Relaxed structures from a DFT study of Ar on Mo's site at the 1/2⟨111⟩ 71° mixed dislocation in Mo (Im-3m)

They can include metastable forms and reference structures, such as a clean host or a free molecule. Learned potentials proposed many of the starting structures, and made any amorphous part.

The defect in the dipole's cell (ArMo608), relaxed in PBEsol with the first 411 atoms held:
609
Lattice="37.2058 0 -0.4518 1.2365 31.0146 0.4354 0 0 8.1315" pbc="T T T"
Mo 25.064 1.937 -0.149
Mo 32.927 1.933 -0.083
Mo 28.993 4.07 -0.117
Mo 36.82 4.25 -0.085
Mo 21.181 4.267 -0.144
Mo 25.13 6.333 -0.12
Mo 32.86 6.316 -0.112
Mo 17.371 6.608 -0.111
Mo 28.992 8.49 -0.117
Mo 36.648 8.634 -0.127
Mo 21.357 8.67 -0.1
Mo 32.789 10.741 -0.128
Mo 25.204 10.775 -0.101
Mo 21.506 13.174 -0.055
Mo 13.905 9.036 0.001
Mo 17.725 11.089 -0.047
Mo 14.124 13.567 0.037
Mo 17.855 15.637 0.018
Mo 10.41 11.468 0.111
Mo 10.399 15.875 0.106
Mo 6.924 9.01 0.228
Mo 6.688 13.537 0.182
Mo 2.95 15.581 0.2
Mo 22.271 30.952 0.219
Mo 3.434 6.584 0.337
Mo 3.089 11.046 0.273
Mo 3.693 2.279 0.429
Mo 7.634 4.643 0.438
Mo 38.205 30.953 0.424
Mo 7.77 0.3 0.521
Mo 15.705 0.194 0.643
Mo 11.747 2.535 0.604
Mo 19.779 2.158 0.719
Mo 15.888 4.507 0.737
Mo 11.963 6.821 0.708
Mo 35.569 2.031 0.842
Mo 31.592 4.093 0.797
Mo 23.794 4.17 0.767
Mo 27.705 6.286 0.785
Mo 35.445 6.386 0.794
Mo 19.969 6.503 0.786
Mo 31.546 8.502 0.784
Mo 23.896 8.584 0.795
Mo 16.336 8.886 0.841
Mo 27.727 10.72 0.792
Mo 35.31 10.815 0.764
Mo 20.198 10.967 0.831
Mo 23.987 13.062 0.827
Mo 16.582 13.432 0.902
Mo 20.321 15.509 0.894
Mo 5.072 28.987 0.946
Mo 9.275 9.206 1.041
Mo 12.848 11.391 0.952
Mo 9.16 13.642 1.036
Mo 12.898 15.846 0.98
Mo 16.654 17.957 0.961
Mo 9.136 18.08 1.014
Mo 20.443 20.052 0.958
Mo 5.331 20.204 1.024
Mo 12.914 20.298 0.997
Mo 16.745 22.435 0.993
Mo 9.094 22.517 1.004
Mo 5.196 24.632 0.994
Mo 12.935 24.733 1.003
Mo 16.847 26.849 1.021
Mo 9.049 26.926 0.991
Mo 12.955 29.146 1.013
Mo 5.542 11.198 1.137
Mo 5.418 15.718 1.07
Mo 20.862 28.861 1.069
Mo 6.079 6.699 1.244
Mo 1.978 8.735 1.219
Mo 1.771 13.242 1.159
Mo 2.253 4.361 1.279
Mo 2.436 0.066 1.365
Mo 6.379 2.417 1.367
Mo 10.411 0.344 1.469
Mo 10.405 4.759 1.465
Mo 18.37 0.067 1.57
Mo 22.428 2.039 1.639
Mo 14.434 2.425 1.569
Mo 26.396 4.1 1.68
Mo 34.199 4.157 1.712
Mo 18.549 4.379 1.656
Mo 30.28 6.28 1.691
Mo 22.553 6.41 1.687
Mo 14.726 6.717 1.691
Mo 26.442 8.519 1.693
Mo 34.1 8.553 1.686
Mo 18.83 8.77 1.719
Mo 30.258 10.707 1.687
Mo 22.694 10.862 1.719
Mo 15.277 11.234 1.798
Mo 19.039 13.299 1.776
Mo 22.786 15.382 1.77
Mo 19.135 17.845 1.843
Mo 11.562 9.219 1.891
Mo 11.65 13.653 1.893
Mo 7.902 15.827 1.942
Mo 15.384 15.757 1.855
Mo 11.649 18.09 1.903
Mo 15.437 20.244 1.889
Mo 7.852 20.278 1.916
Mo 19.283 22.349 1.888
Mo 11.648 22.529 1.905
Mo 7.78 24.703 1.9
Mo 15.511 24.686 1.909
Mo 19.46 26.752 1.932
Mo 11.648 26.949 1.905
Mo 7.714 29.086 1.871
Mo 15.577 29.082 1.937
Mo 7.973 11.368 1.982
Mo 4.231 13.387 2.03
Mo 4.138 17.908 1.959
Mo 0.83 6.478 2.149
Mo 4.482 8.855 2.097
Mo 0.609 10.919 2.105
Mo 1.02 2.149 2.216
Mo 4.919 4.491 2.198
Mo 8.834 6.815 2.218
Mo 5.109 0.192 2.293
Mo 9.07 2.532 2.331
Mo 13.05 0.301 2.416
Mo 17.114 2.289 2.507
Mo 13.177 4.653 2.495
Mo 25.064 1.937 2.562
Mo 32.927 1.933 2.628
Mo 28.993 4.07 2.593
Mo 36.82 4.25 2.625
Mo 21.181 4.267 2.567
Mo 25.13 6.333 2.59
Mo 32.86 6.316 2.599
Mo 17.371 6.608 2.6
Mo 28.992 8.49 2.594
Mo 36.648 8.634 2.584
Mo 21.357 8.67 2.61
Mo 32.789 10.741 2.583
Mo 25.204 10.775 2.61
Mo 13.905 9.036 2.712
Mo 17.725 11.089 2.663
Mo 21.506 13.174 2.656
Mo 14.124 13.567 2.748
Mo 17.855 15.637 2.729
Mo 10.41 11.467 2.822
Mo 10.399 15.875 2.816
Mo 6.629 18.014 2.839
Mo 14.158 18.044 2.789
Mo 17.947 20.157 2.78
Mo 10.383 20.311 2.812
Mo 6.541 22.465 2.813
Mo 14.199 22.5 2.805
Mo 18.088 24.609 2.811
Mo 10.36 24.739 2.807
Mo 6.441 26.862 2.786
Mo 14.244 26.919 2.819
Mo 10.339 29.147 2.796
Mo 6.924 9.01 2.939
Mo 6.688 13.537 2.893
Mo 2.95 15.581 2.911
Mo 18.212 28.98 2.86
Mo 22.271 30.952 2.93
Mo 3.434 6.584 3.047
Mo 3.089 11.046 2.983
Mo 3.693 2.279 3.139
Mo 7.634 4.643 3.148
Mo 38.205 30.953 3.135
Mo 7.77 0.3 3.232
Mo 11.747 2.535 3.315
Mo 15.705 0.194 3.353
Mo 19.779 2.158 3.43
Mo 15.888 4.507 3.448
Mo 11.963 6.821 3.419
Mo 31.592 4.093 3.508
Mo 23.794 4.17 3.477
Mo 27.705 6.286 3.495
Mo 35.445 6.386 3.505
Mo 19.969 6.503 3.497
Mo 31.546 8.502 3.495
Mo 23.896 8.584 3.505
Mo 27.727 10.72 3.502
Mo 35.31 10.815 3.475
Mo 20.198 10.967 3.542
Mo 23.987 13.062 3.537
Mo 35.569 2.031 3.553
Mo 16.336 8.886 3.552
Mo 16.582 13.432 3.612
Mo 20.321 15.509 3.605
Mo 12.848 11.391 3.662
Mo 9.16 13.642 3.746
Mo 12.898 15.846 3.691
Mo 16.654 17.957 3.672
Mo 9.136 18.08 3.725
Mo 20.443 20.052 3.668
Mo 5.331 20.204 3.735
Mo 12.914 20.298 3.707
Mo 16.745 22.435 3.704
Mo 9.094 22.517 3.714
Mo 5.196 24.632 3.704
Mo 12.935 24.733 3.714
Mo 16.847 26.849 3.732
Mo 9.049 26.926 3.701
Mo 5.072 28.987 3.657
Mo 12.955 29.146 3.724
Mo 9.274 9.205 3.752
Mo 5.542 11.198 3.848
Mo 5.418 15.718 3.78
Mo 20.862 28.861 3.78
Mo 1.978 8.735 3.929
Mo 1.771 13.242 3.869
Mo 2.253 4.361 3.99
Mo 6.079 6.699 3.954
Mo 2.436 0.066 4.075
Mo 6.379 2.417 4.078
Mo 10.411 0.344 4.179
Mo 10.405 4.759 4.176
Mo 18.37 0.067 4.28
Mo 22.428 2.039 4.349
Mo 14.434 2.425 4.279
Mo 26.396 4.1 4.39
Mo 34.199 4.157 4.423
Mo 18.549 4.379 4.367
Mo 30.28 6.28 4.402
Mo 22.553 6.41 4.398
Mo 14.726 6.717 4.402
Mo 26.442 8.519 4.404
Mo 34.1 8.553 4.396
Mo 18.83 8.77 4.429
Mo 30.258 10.707 4.397
Mo 22.694 10.862 4.429
Mo 15.277 11.234 4.509
Mo 19.039 13.299 4.487
Mo 22.786 15.382 4.48
Mo 11.562 9.219 4.602
Mo 11.65 13.653 4.603
Mo 15.384 15.757 4.565
Mo 19.135 17.845 4.553
Mo 11.649 18.09 4.613
Mo 15.437 20.244 4.6
Mo 7.852 20.278 4.627
Mo 19.283 22.349 4.599
Mo 11.648 22.529 4.616
Mo 7.78 24.703 4.61
Mo 15.511 24.686 4.619
Mo 19.46 26.752 4.642
Mo 11.648 26.949 4.616
Mo 7.714 29.086 4.581
Mo 15.577 29.082 4.647
Mo 7.973 11.368 4.693
Mo 4.231 13.387 4.741
Mo 7.902 15.827 4.653
Mo 4.138 17.908 4.669
Mo 4.482 8.855 4.808
Mo 0.609 10.919 4.816
Mo 1.02 2.149 4.926
Mo 4.919 4.491 4.909
Mo 0.83 6.478 4.86
Mo 8.834 6.815 4.928
Mo 5.109 0.192 5.004
Mo 9.07 2.532 5.041
Mo 13.05 0.301 5.126
Mo 17.114 2.289 5.218
Mo 13.177 4.653 5.205
Mo 25.064 1.937 5.272
Mo 32.927 1.933 5.338
Mo 28.993 4.07 5.304
Mo 36.82 4.25 5.336
Mo 21.181 4.267 5.277
Mo 25.13 6.333 5.301
Mo 32.86 6.316 5.309
Mo 17.371 6.608 5.31
Mo 28.992 8.49 5.304
Mo 36.648 8.634 5.294
Mo 21.357 8.67 5.321
Mo 32.788 10.741 5.293
Mo 25.204 10.775 5.32
Mo 13.905 9.036 5.422
Mo 17.725 11.089 5.374
Mo 21.506 13.174 5.366
Mo 17.855 15.637 5.439
Mo 10.41 11.467 5.532
Mo 14.124 13.567 5.459
Mo 10.399 15.875 5.527
Mo 14.158 18.044 5.5
Mo 17.947 20.157 5.49
Mo 10.383 20.311 5.522
Mo 6.541 22.465 5.524
Mo 14.199 22.5 5.516
Mo 18.088 24.609 5.522
Mo 10.36 24.739 5.518
Mo 6.441 26.862 5.497
Mo 14.244 26.919 5.529
Mo 10.339 29.147 5.507
Mo 6.924 9.01 5.649
Mo 6.688 13.537 5.603
Mo 2.95 15.581 5.621
Mo 6.629 18.014 5.55
Mo 18.212 28.98 5.57
Mo 22.271 30.952 5.64
Mo 3.089 11.046 5.694
Mo 3.693 2.279 5.85
Mo 3.434 6.584 5.758
Mo 38.205 30.953 5.845
Mo 7.77 0.3 5.942
Mo 7.634 4.642 5.859
Mo 11.747 2.535 6.025
Mo 15.705 0.194 6.064
Mo 19.779 2.158 6.14
Mo 11.963 6.821 6.129
Mo 31.592 4.093 6.218
Mo 23.794 4.17 6.188
Mo 15.888 4.507 6.158
Mo 27.705 6.286 6.206
Mo 35.445 6.386 6.215
Mo 19.969 6.503 6.207
Mo 31.546 8.502 6.205
Mo 23.896 8.584 6.216
Mo 27.727 10.72 6.213
Mo 35.31 10.815 6.185
Mo 23.987 13.062 6.248
Mo 35.569 2.031 6.263
Mo 16.336 8.886 6.262
Mo 20.198 10.967 6.252
Mo 16.582 13.432 6.323
Mo 20.321 15.509 6.315
Mo 12.848 11.39 6.373
Mo 12.898 15.846 6.401
Mo 16.654 17.957 6.382
Mo 9.136 18.08 6.435
Mo 20.443 20.052 6.379
Mo 5.331 20.204 6.445
Mo 12.914 20.298 6.418
Mo 16.745 22.435 6.415
Mo 9.094 22.517 6.425
Mo 5.196 24.632 6.415
Mo 12.935 24.733 6.424
Mo 16.847 26.849 6.442
Mo 9.049 26.926 6.412
Mo 5.072 28.987 6.367
Mo 12.955 29.146 6.434
Mo 9.274 9.206 6.463
Mo 9.16 13.642 6.457
Mo 5.418 15.718 6.491
Mo 20.862 28.861 6.49
Mo 1.978 8.735 6.64
Mo 5.542 11.198 6.558
Mo 1.771 13.242 6.58
Mo 2.253 4.361 6.7
Mo 6.079 6.699 6.665
Mo 2.436 0.066 6.786
Mo 6.379 2.417 6.789
Mo 10.411 0.344 6.89
Mo 10.405 4.758 6.887
Mo 18.37 0.067 6.991
Mo 14.434 2.425 6.99
Mo 22.428 2.039 7.06
Mo 26.396 4.1 7.101
Mo 34.199 4.157 7.134
Mo 18.549 4.379 7.078
Mo 30.28 6.28 7.113
Mo 22.553 6.41 7.109
Mo 14.726 6.717 7.113
Mo 26.442 8.519 7.115
Mo 34.1 8.553 7.107
Mo 18.83 8.77 7.14
Mo 30.258 10.707 7.108
Mo 22.694 10.862 7.14
Mo 15.277 11.234 7.22
Mo 19.039 13.299 7.198
Mo 22.786 15.382 7.191
Mo 11.562 9.219 7.313
Mo 11.65 13.653 7.314
Mo 15.384 15.757 7.276
Mo 19.135 17.845 7.264
Mo 11.649 18.09 7.324
Mo 15.437 20.244 7.311
Mo 7.852 20.278 7.338
Mo 19.283 22.349 7.31
Mo 11.648 22.529 7.327
Mo 7.78 24.703 7.321
Mo 15.511 24.686 7.33
Mo 11.648 26.949 7.327
Mo 7.714 29.086 7.292
Mo 7.973 11.368 7.404
Mo 7.902 15.827 7.364
Mo 4.138 17.908 7.38
Mo 19.46 26.752 7.353
Mo 15.577 29.082 7.358
Mo 4.482 8.855 7.519
Mo 0.609 10.919 7.527
Mo 4.231 13.387 7.452
Mo 1.02 2.149 7.637
Mo 4.919 4.491 7.62
Mo 0.83 6.478 7.571
Mo 8.834 6.815 7.639
Mo 5.109 0.192 7.715
Mo 13.05 0.301 7.837
Mo 9.07 2.532 7.752
Mo 17.114 2.289 7.929
Mo 13.177 4.653 7.916
Mo 14.158 18.044 8.211
Mo 17.947 20.157 8.201
Mo 10.383 20.311 8.233
Mo 6.541 22.465 8.235
Mo 14.199 22.5 8.227
Mo 18.088 24.609 8.233
Mo 10.36 24.739 8.229
Mo 6.441 26.862 8.208
Mo 14.244 26.919 8.24
Mo 10.339 29.147 8.218
Mo 6.629 18.014 8.261
Mo 18.212 28.98 8.281
Mo 36.504 13.109 -0.169
Mo 28.991 12.926 -0.111
Mo 32.739 15.191 -0.148
Mo 25.256 15.26 -0.063
Mo 28.991 17.354 -0.094
Mo 21.603 17.721 0.014
Mo 25.368 19.788 0.004
Mo 29.094 21.705 -0.032
Mo 21.809 22.248 0.076
Mo 25.901 24.304 0.106
Mo 22.089 26.64 0.134
Mo 26.204 28.595 0.217
Mo 30.209 26.247 0.311
Mo 30.228 30.676 0.316
Mo 34.269 28.612 0.412
Mo 34.561 24.299 0.519
Mo 35.091 19.813 0.649
Mo 35.22 15.303 0.717
Mo 27.685 1.874 0.773
Mo 31.505 12.937 0.777
Mo 27.744 15.172 0.817
Mo 31.482 17.369 0.763
Mo 27.795 19.617 0.848
Ar 31.251 22.395 0.781
Mo 24.059 17.586 0.891
Mo 24.307 22.133 0.957
Mo 1.452 22.282 1.022
Mo 20.67 24.514 1.005
Mo 1.186 26.656 0.955
Mo 1.665 17.776 1.082
Mo 28.503 24.169 1.073
Mo 24.746 26.515 1.055
Mo 24.936 30.825 1.145
Mo 28.891 28.478 1.175
Mo 33.019 26.388 1.327
Mo 32.87 30.721 1.26
Mo 37.203 24.433 1.443
Mo 36.954 28.74 1.352
Mo 37.545 19.971 1.51
Mo 37.692 15.436 1.589
Mo 33.952 17.474 1.615
Mo 33.714 21.947 1.563
Mo 30.3 1.873 1.7
Mo 26.481 12.973 1.711
Mo 34.013 13.003 1.661
Mo 30.242 15.14 1.688
Mo 30.236 19.537 1.702
Mo 26.518 17.446 1.76
Mo 22.915 19.929 1.842
Mo 26.729 21.974 1.82
Mo 3.995 22.383 1.911
Mo 23.265 24.41 1.904
Mo 3.821 26.767 1.871
Mo 27.451 26.368 2.005
Mo 23.525 28.731 1.992
Mo 27.591 30.718 2.08
Mo 31.569 28.486 2.158
Mo 35.535 30.83 2.202
Mo 31.9 24.241 2.31
Mo 35.725 26.526 2.286
Mo 36.132 22.157 2.379
Mo 36.503 13.112 2.54
Mo 36.41 17.627 2.47
Mo 32.655 19.644 2.519
Mo 28.991 12.925 2.599
Mo 32.74 15.187 2.562
Mo 25.256 15.262 2.646
Mo 28.999 17.367 2.613
Mo 21.602 17.719 2.724
Mo 25.364 19.783 2.715
Mo 29.051 21.739 2.671
Mo 2.418 28.869 2.732
Mo 2.827 20.099 2.844
Mo 21.811 22.247 2.785
Mo 25.89 24.297 2.828
Mo 2.606 24.539 2.796
Mo 22.09 26.64 2.845
Mo 26.21 28.594 2.929
Mo 30.227 26.249 3.003
Mo 30.227 30.675 3.023
Mo 34.272 28.615 3.114
Mo 34.561 24.32 3.231
Mo 35.223 15.298 3.43
Mo 35.097 19.807 3.363
Mo 27.684 1.875 3.483
Mo 31.505 12.938 3.488
Mo 27.742 15.165 3.526
Mo 31.484 17.36 3.477
Mo 31.351 21.821 3.54
Mo 24.06 17.586 3.604
Mo 27.787 19.613 3.57
Mo 24.304 22.131 3.673
Mo 1.463 22.28 3.729
Mo 20.671 24.513 3.716
Mo 1.186 26.656 3.665
Mo 1.662 17.777 3.793
Mo 28.678 24.178 3.783
Mo 24.75 26.514 3.767
Mo 28.892 28.485 3.886
Mo 24.935 30.826 3.855
Mo 33.029 26.408 4.039
Mo 32.869 30.724 3.97
Mo 37.211 24.426 4.148
Mo 36.957 28.741 4.061
Mo 37.549 19.976 4.218
Mo 37.694 15.436 4.298
Mo 33.948 17.48 4.323
Mo 33.72 22.004 4.25
Mo 30.3 1.873 4.411
Mo 26.482 12.975 4.422
Mo 34.012 13.001 4.371
Mo 30.241 15.14 4.395
Mo 30.229 19.526 4.409
Mo 26.521 17.444 4.47
Mo 26.746 21.982 4.533
Mo 22.915 19.927 4.552
Mo 3.988 22.383 4.622
Mo 23.264 24.413 4.616
Mo 3.822 26.768 4.581
Mo 27.466 26.362 4.709
Mo 23.527 28.731 4.703
Mo 27.59 30.719 4.791
Mo 31.813 24.259 4.925
Mo 31.572 28.494 4.866
Mo 35.534 30.828 4.914
Mo 35.729 26.531 4.995
Mo 36.157 22.16 5.098
Mo 36.405 17.626 5.184
Mo 32.67 19.637 5.234
Mo 28.992 12.924 5.31
Mo 36.503 13.111 5.252
Mo 32.744 15.189 5.276
Mo 28.993 17.359 5.328
Mo 25.255 15.261 5.358
Mo 21.602 17.72 5.435
Mo 25.367 19.792 5.43
Mo 29.08 21.769 5.377
Mo 2.416 28.869 5.443
Mo 21.814 22.246 5.498
Mo 25.921 24.298 5.529
Mo 2.606 24.54 5.509
Mo 2.827 20.097 5.557
Mo 22.09 26.641 5.554
Mo 26.207 28.596 5.637
Mo 30.215 26.282 5.723
Mo 30.228 30.678 5.735
Mo 34.28 28.626 5.827
Mo 34.588 24.323 5.935
Mo 35.224 15.296 6.139
Mo 35.106 19.808 6.066
Mo 27.685 1.875 6.195
Mo 31.505 12.938 6.197
Mo 27.743 15.168 6.236
Mo 31.477 17.363 6.182
Mo 31.382 21.848 6.151
Mo 24.06 17.587 6.312
Mo 27.793 19.615 6.28
Mo 24.308 22.136 6.38
Mo 1.456 22.281 6.438
Mo 20.673 24.514 6.426
Mo 1.186 26.655 6.376
Mo 1.663 17.775 6.502
Mo 28.677 24.166 6.497
Mo 24.752 26.512 6.473
Mo 28.889 28.484 6.599
Mo 24.935 30.826 6.566
Mo 33.043 26.417 6.735
Mo 32.872 30.725 6.682
Mo 36.953 28.741 6.773
Mo 37.55 19.97 6.933
Mo 33.739 21.978 6.947
Mo 37.211 24.432 6.861
Mo 37.692 15.438 7.011
Mo 33.943 17.493 7.039
Mo 30.301 1.873 7.121
Mo 26.482 12.975 7.133
Mo 34.013 13.001 7.083
Mo 30.242 15.138 7.109
Mo 30.256 19.531 7.12
Mo 26.516 17.447 7.181
Mo 22.915 19.93 7.262
Mo 26.763 21.99 7.252
Mo 3.993 22.383 7.335
Mo 23.267 24.412 7.325
Mo 3.822 26.768 7.292
Mo 27.457 26.373 7.407
Mo 23.526 28.731 7.412
Mo 31.872 24.349 7.487
Mo 27.59 30.718 7.502
Mo 31.567 28.494 7.578
Mo 35.538 30.832 7.627
Mo 35.731 26.526 7.711
Mo 36.16 22.16 7.813
Mo 36.407 17.629 7.892
Mo 32.664 19.654 7.939
Mo 2.605 24.538 8.219
Mo 2.418 28.869 8.154
Mo 2.826 20.099 8.267
